Task: estimate the r²SCAN with HSE06 band edges result for a Sb-for-Sn substitution (SbSn) in SnGeO4 in I41md.
Answer: charge-state transition level (+/0) referenced to the VBM 3.04 eV and charge-state transition level (+/0) under the CBM 0.01 eV

Task: estimate the r²SCAN+rVV10 with HSE06 band edges result for a H monovacancy (VH) in lithium borohydride monoammoniate in Pnma (4c site at fractional coordinates (0.26, 0.25, 0.95), chemical potentials from the compound's predicted decomposition products).
Answer: energy of formation for net charge +1 with the electron chemical potential at the VBM -2.65 eV, energy of formation for net charge 0 with the electron chemical potential at the VBM 1.83 eV and energy of formation for net charge -1 with the electron chemical potential at the VBM 7.63 eV

Task: estimate the HSE06 result for the (001) surface of RbH2I3O9 in P1 (ending in O (out of HO2) over H, from the bulk band edges).
Answer: ionization potential (IP) 7.95 eV

Q: What does r²SCAN with HSE06 band edges give for an O monovacancy (VO) in Ba3Y2O6 in I4/mmm (Wyckoff site 8g, x = 0, y = 0.5, z = 0.08, growth conditions minimizing the defect's E_form) (remark: further charges may be stable)?
A: The midgap formation energy is -1.49 eV.

Task: estimate the r²SCAN+rVV10 with HSE06 band edges result for a native O interstitial (O_i) in In2MoO4(TeO3)2 in P21/c.
Answer: ZPL energy for electron capture by the -1 charge state 2.00 eV, Franck-Condon shift dFC for capture of an electron by a center of charge -1 1.69 eV, average phonon energy ⟨ħω⟩ for electron trapping at a defect of charge -1 56 meV, lower limit on the Huang–Rhys factor for electron capture by a center of charge -1 30.3 and classical barrier height Eb for radiationless electron capture at defect charge -1 0.01 eV

Q: What does r²SCAN+U give for a random alloy of LuV0.25Mn0.75O3 in Pnma?
A: The average volume per atom is 11.0 Å3/atom.

Q: What does r2SCAN give for the (0001) surface of SrHf(BO3)2 in R-3 (ending in half a plane of Sr over BO3, from the bulk band edges)?
A: The ionization potential (IP) is 4.98 eV.

Task: estimate the r²SCAN+rVV10 with HSE06 band edges result for Se on Cd's site in Cd4SeS3 in Pmn21 (site 4b at 0.24 0.66 0.98) (remark: further charges may be stable).
Answer: number of unpaired electrons in the +2 charge state 0.00, number of unpaired electrons in the +1 charge state 1, number of unpaired electrons in the 0 charge state 0.00 and number of unpaired electrons in the -2 charge state 0.00

Q: What does r²SCAN+rVV10 give for ThPo2 in P-3m1?
A: The exfoliation energy normalised by in-plane area is 16.7 meV/Å², the exfoliation energy per atom is 100 meV atom⁻¹ and the monolayer ionization energy is 5.72 eV.

Task: estimate the r²SCAN with HSE06 band edges result for BABF in P-62c (remark: only lower bounds).
Answer: p-type doping limit above the VBM 2.17 eV and n-type pinning energy below the conduction band minimum 1.91 eV

Q: What does r²SCAN+rVV10 give for ScSe2S in Cmcm?
A: The basal spacing of the crystal is 11.43 angstrom and the shortest distance between atoms in adjacent layers is 4.00 angstrom.

Q: What does r²SCAN with HSE06 band edges give for a N-for-O substitution (N_O) in tetragonal lanthanum vanadate (in the growth regime where the defect forms most readily)?
A: The midgap formation energy is 2.87 eV.